crystal; symmetry; system; theory; remark; Fermi contact hyperfine coupling a_iso of ¹⁷O [MHz]; ¹⁷O axial hyperfine parameter b with A∥ = a + 2b [MHz]; ¹⁷O nuclear quadrupole coupling e²Qq/h [MHz]; spin-up minus spin-down electron count in the atom's Voronoi cell [electrons]
alpha-quartz silicon(IV) oxide; P3_221, no. 154; C_{Si}–H_{i}, charge 0, spin 1/2, about C1 symmetry, nucleus: O with 1 C at 1.37 Å and 1 Si at 1.65 Å, 1.37 Å from the atom with the most spin; DD-PBE0 on HSE06 geometries; this charge is never the stable one; -11.6; -16.7; -9.36; 0.083
baddeleyite-type hafnium(IV) oxide; -; Si_{Hf}–H_{i}, charge 0, spin 1/2, about C1 symmetry, nucleus: O with 1 H at 1.00 Å and 3 Hf at 2.16 to 2.23 Å, 2.89 Å from the atom with the most spin; DD-PBE0 on HSE06 geometries; this charge is never the stable one; -69.5; -15.4; -5.49; 0.086